First-principles data

Within r2SCAN+SOC, monoclinic Ga6P3NSb2 [Cm, #8] (remark: doubtful: it includes the strain energy of another functional's geometry) is found to have a mixing enthalpy with respect to Cm Ga3P2Sb and Cm Ga3N2Sb of 59.45 meV atom⁻¹.

Within r2SCAN, TlZnRhI6 [P312] is found to have a lowest q = 0 optical phonon frequency ν_opt (minus sign if imaginary) of 24.26 1/cm.

Within r2SCAN0+SOC, AgHg2GaS4 [I-42m] is found to have a computed smallest valence-to-conduction band gap at the same k-point of 2.118 eV.

Within r2SCAN, tetragonal ordered AlP0.4As0.6 [I-4m2, #119] (+1% isotropic strain within the (110) plane) (remark: without LO-TO splitting) is found to have a top zone-centre optical mode of 448 1/cm.

ZrO2 [Pbca] was studied in r2SCAN, where its static εr equals 21.6. Experiment gives ZrO2 (phase not stated) a static permittivity of 25 (approximate value).

Within HISS, cubic HfNi4Au [F-43m, #216] is found to have a lowest q = 0 optical phonon frequency ν_opt (minus sign if imaginary) of 127.1 1/cm.

MgCd3SeTe3 [R3m] (+3.6% shear strain between [11-20] and [0001]) was studied in r2SCAN+D4, where its computed band gap Eg equals 1.33 eV.

hexagonal LuCuO2 [P6_3/mmc, #194] was studied in r2SCAN (remark: doubtful), where its lowest q = 0 optical phonon frequency ν_opt (minus sign if imaginary) equals 29.25 1/cm and its phonon thermal conductivity along the c-axis at 300 K equals 21.39 W m-1 K-1.

monoclinic K2HgSiS2Se2 [C2, #5] was studied in PBEsol, where its average volume per atom equals 25.3 Å3/atom.

Be3CdS2Se2 [R3m] was studied in HSE06, where its computed smallest valence-to-conduction band gap at the same k-point equals 2.190 eV and its directionally averaged hole effective mass (harmonic mean) equals 0.502 mₑ.

Ca2Mg2Au4AlGa [C222] (-4.5% biaxial strain in the (010) plane, other dimensions held) was studied in PET-OMat-S (machine-learned potential) (remark: without LO-TO splitting), where its top zone-centre optical mode equals 347 1/cm.

hexagonal Ti2AgZnGa2 [P-6m2, #187] (at p = 12 GPa) was studied in PET-OMAD-S (machine-learned potential), where its average volume per atom equals 14.1 Å3/atom.

cubic Sc6Ga2N [Fm-3m, #225] was studied in r2SCAN, where its lattice parameter a equals 8.775 Å, its calculated density equals 4.160 g/cm³, its nearest-neighbor distance averaged over all atoms equals 2.369 Å, its minimum first-shell coordination distance d_min of Ga equals 3.103 Å and its maximum distance from Ga to its first-shell neighbors equals 3.103 Å.

Zr2PbAsTe2 [P-4m2] was studied in HSE06+D3(BJ), where its density of states N(E) averaged over approximately EF ± 0.2 eV equals 0.256 states/eV per atom.

monoclinic PbV2O6 [C2/m, #12] was studied in MACE-MPA-0 (machine-learned potential) (remark: doubtful: it relaxed to a cell whose proportions differ from the given one's by over 8%), where its lowest q = 0 optical phonon frequency ν_opt (minus sign if imaginary) equals 57.21 1/cm.

orthorhombic RhGaS [Pmn2_1, #31] (uniaxially strained by -2% along [010]) was studied in PET-MAD-S 1.6 (machine-learned potential), where its average volume per atom equals 16.3 Å3/atom.

Within PET-OMat-S+D3(BJ) (machine-learned potential), orthorhombic ordered HgTe0.5Se0.5 [Pmn2_1, #31] is found to have a highest Γ-point phonon frequency of the simulation cell of 163.7 1/cm and a mixing enthalpy with respect to Pnma HgSe and Pnma HgTe of 8.771 meV atom⁻¹.

tetragonal CsCdSb [P4/nmm, #129] was studied in PET-MAD-S 1.6 (machine-learned potential), where its bulk modulus B0 equals 19 GPa.

tetragonal Cd3WN4 [I-42m, #121] was studied in PBEsol, where its C33 equals 163.6 GPa, its C44 equals 48.01 GPa, its Poisson's ratio from the Hill-averaged bulk and shear moduli equals 0.363, its longitudinal acoustic velocity (polycrystalline average) equals 4.775 km/s, its polycrystalline transverse sound velocity equals 2.216 km/s and its θD from the mean sound velocity equals 301.4 K.

rhombohedral Na2LiWO3F3 [R3, #146] was studied in PBEsol, where its bulk modulus B0 equals 50 GPa.

rhombohedral ordered CdS0.25Se0.5Te0.25 [R3m, #160] (+2% isotropic strain within the (10-10) plane) was studied in PBEsol, where its average volume per atom equals 29.2 Å3/atom.

Within r2SCAN+D4, tetragonal MgAl4 [I4/m, #87] is found to have an average volume per atom of 16.9 Å3/atom.

Within PBEsol, tetragonal ScHfZnCd [P4mm, #99] is found to have a C13 of 93.10 GPa, a C33 of 101.6 GPa, a C44 of 76.51 GPa, an intraband plasma frequency ωp (isotropic average) of 3.087 eV, an ab-plane unscreened plasma frequency of 2.981 eV and a bare c-axis plasma frequency ωp,c of 3.290 eV.

Within r2SCAN, cubic VFeCoGa [F-43m, #216] (-1.6% isotropic strain within the (001) plane) is found to have a lowest q = 0 optical phonon frequency ν_opt (minus sign if imaginary) of 205.3 1/cm.